DFT results

Crystal  Symmetry  System  Method  Remark  Result
4H-SiC  P6$_3$mc  O–N defect pair (O$_{\mathrm{C}}$–N$_{\mathrm{C}}$), hexagonal and quasi-cubic C sites, net spin 1 μB at charge 0 and 0 μB at charge -1, metastable configuration at charge 0  DD-r²SCAN  one charge is never the lowest (negative U); it has rearranged away from the named sites; such values missed their lab check  Franck–Condon relaxation energy in charge state 0 after a vertical transition from charge state -1 0.65 eV
low quartz (SiO$_2$)  -  F–C defect pair (F$_{\mathrm{O}}$–C$_{\mathrm{Si}}$), spin-polarized, total moment 0 μB at charge state +1 and 1 μB at charge state 0, not the lowest-energy structure but a metastable one at charge state +1  HSE06  it has rearranged away from the named sites; such values missed their lab check  Franck–Condon relaxation energy in charge state +1 after a vertical transition from charge state 0 2.58 eV; Huang–Rhys S of the final charge state +1 after a vertical transition at the geometry of charge state 0 41; effective mode energy in charge state +1, one-dimensional +1/0 configuration coordinate 59 meV; Franck–Condon relaxation energy in charge state 0 after a vertical transition from charge state +1 2.00 eV; Huang–Rhys S of the final charge state 0 after a vertical transition at the geometry of charge state +1 28; effective mode energy in charge state 0, one-dimensional +1/0 configuration coordinate 67 meV
baddeleyite-type HfO$_2$  -  interstitial Fe (Fe$_{\mathrm{i}}$), net spin moment: 3 μB for charge +3, 4 μB for charge +2  HISS  a lower electronic state was found; such values missed their lab check  Franck–Condon relaxation energy in charge state +3 after a vertical transition from charge state +2 1.44 eV; Huang–Rhys S of the final charge state +3 after a vertical transition at the geometry of charge state +2 26; effective mode energy in charge state +3, one-dimensional +3/+2 configuration coordinate 50 meV; Franck–Condon relaxation energy in charge state +2 after a vertical transition from charge state +3 1.54 eV; Huang–Rhys S of the final charge state +2 after a vertical transition at the geometry of charge state +3 31; effective mode energy in charge state +2, one-dimensional +3/+2 configuration coordinate 46 meV
cubic In$_2$O$_3$  -  vacancy–Hf defect pair (Va$_{\mathrm{O}}$–Hf$_{\mathrm{In}}$), 6-fold O-coordinated In site, mean distance 2.19 Å, total magnetic moment 0 μB for q = +3 and 1 μB for q = +2  HSE06  the pair isn't bound at some charges; from an extrapolated curve; such values missed their lab check  Franck–Condon relaxation energy in charge state +2 after a vertical transition from charge state +3 0.55 eV; Huang–Rhys S of the final charge state +2 after a vertical transition at the geometry of charge state +3 25
zinc-blende GaP  F-43m  Ti on Ga's site, net spin 1 μB at charge 0 and 2 μB at charge -1  r²SCAN  such values missed their lab check  Franck–Condon relaxation energy in charge state 0 after a vertical transition from charge state -1 0.08 eV; Huang–Rhys S of the final charge state 0 after a vertical transition at the geometry of charge state -1 3.0; effective mode energy in charge state 0, one-dimensional 0/-1 configuration coordinate 23 meV; Franck–Condon relaxation energy in charge state -1 after a vertical transition from charge state 0 0.08 eV; Huang–Rhys S of the final charge state -1 after a vertical transition at the geometry of charge state 0 3.0; effective mode energy in charge state -1, one-dimensional 0/-1 configuration coordinate 23 meV
wurtzite AlN  P63mc  Hf on Al's site next to a vacancy of N, net spin 1 μB at charge +1 and 2 μB at charge 0  DD-r²SCAN  such values missed their lab check  Franck–Condon relaxation energy in charge state +1 after a vertical transition from charge state 0 0.77 eV; Huang–Rhys S of the final charge state +1 after a vertical transition at the geometry of charge state 0 14; effective mode energy in charge state +1, one-dimensional +1/0 configuration coordinate 46 meV; Franck–Condon relaxation energy in charge state 0 after a vertical transition from charge state +1 0.77 eV; Huang–Rhys S of the final charge state 0 after a vertical transition at the geometry of charge state +1 14; effective mode energy in charge state 0, one-dimensional +1/0 configuration coordinate 46 meV
beta-Ga2O3  C2/m  C on O's site next to a vacancy of O, on the O site with 3 Ga neighbours at a mean 1.91 Å and the O site with 4 Ga neighbours at a mean 2.01 Å, net spin 0 μB at charge +2 and 1 μB at charge +1, in a metastable form at charge +2  r²SCAN  one charge is never the lowest (negative U); such values missed their lab check  Franck–Condon relaxation energy in charge state +2 after a vertical transition from charge state +1 0.82 eV; Huang–Rhys S of the final charge state +2 after a vertical transition at the geometry of charge state +1 17; effective mode energy in charge state +2, one-dimensional +2/+1 configuration coordinate 39 meV; Franck–Condon relaxation energy in charge state +1 after a vertical transition from charge state +2 0.86 eV; Huang–Rhys S of the final charge state +1 after a vertical transition at the geometry of charge state +2 18; effective mode energy in charge state +1, one-dimensional +2/+1 configuration coordinate 40 meV